Computed values

Crystal & Symmetry & Functional & Result \\
\hline
NH4GaBP2O8(OH) & P21/c & r²SCAN & hole mass parallel to the c-axis 1.4 m_0 \\
CrIrF6 & R-3 & r²SCAN+U & in-plane (ab) hole effective mass 7.8 m_0; hole mass parallel to the c-axis 8.0 m_0 \\
RbKTe5 & Cm & r²SCAN+rVV10 & hole eff. mass (b direction) 0.19 m_0; effective mass of holes at 11° to the c-axis 0.47 m_0; hole effective mass at 11° from the normal to the bc plane 0.82 m_0 \\
tetragonal Br6Rb2Sn & I4/m, No. 87 & r²SCAN+rVV10 & in-plane (ab) hole effective mass 1.5 m_0; hole mass parallel to the c-axis 1.7 m_0 \\
C2H7N11 & P-1 & r²SCAN+rVV10 & effective hole mass 3° away from the [1−10] direction 49 m_0 \\
orthorhombic ClHHgO4 & Pbcm, No. 57 & r²SCAN+rVV10 & hole mass parallel to the c-axis 2.2 m_0; hole eff. mass (b direction) 3.5 m_0; effective mass of holes in the a direction 8.1 m_0 \\
triclinic C10H11NO2 & P-1, No. 2 & r²SCAN+rVV10 & effective hole mass 17° away from the [111] direction 2.8 m_0; effective hole mass 23° away from the [1−10] direction 7.0 m_0; effective hole mass 22° away from the [110] direction 13 m_0 \\
monoclinic Br8Ga2SrU & P2/m, No. 10 & r²SCAN+U & effective mass of holes at 6° to the c-axis 1.5 m_0; hole effective mass at 6° from the normal to the bc plane 3.2 m_0; hole eff. mass (b direction) 26 m_0 \\
monoclinic CoO11P4 & P21/c, No. 14 & r²SCAN+U & effective mass of holes in the a direction 3.2 m_0 \\
monoclinic K2Zr(C2O4)3·2H2O & C2/c, No. 15 & r²SCAN+rVV10 & hole mass parallel to the c-axis 16 m_0 \\
triclinic C12H12FN5O3 & P-1, No. 2 & r²SCAN+rVV10 & effective hole mass 10° away from the [1−1−1] direction 4.9 m_0; effective mass of holes at 22° to the b-axis 7.3 m_0; effective hole mass 20° away from the [101] direction 33 m_0 \\
monoclinic F5HgMgNa & C2/c, No. 15 & r²SCAN & effective mass of holes at 13° to the c-axis 6.2 m_0; hole eff. mass (b direction) 20 m_0; hole effective mass at 13° from the normal to the bc plane 28 m_0 \\